Task: estimate the SevenNet-0 (machine-learned potential) result for Mn6SnGeC2 (P4/mmm) (remark: without LO-TO splitting).
Answer: highest-frequency Γ mode without LO–TO splitting 691 cm^-1

Q: What does r²SCAN give for Hf2PtNiGe2 (P-4m2) (+2% biaxial strain in the (001) plane) (remark: without LO-TO splitting)?
A: The highest-frequency Γ mode without LO–TO splitting is 229 cm^-1.

Q: What does MACE-MPA-0 (machine-learned potential) give for CaNi2Se4 (Fd-3m) (remark: without LO-TO splitting)?
A: The highest-frequency Γ mode without LO–TO splitting is 233 cm^-1.

Q: What does GFN1-xTB (tight binding) give for ordered PbSe0.5Te0.5 (P4mm) (-1% axial strain in the [001] direction) (remark: without LO-TO splitting)?
A: The highest-frequency Γ mode without LO–TO splitting is 146 cm^-1.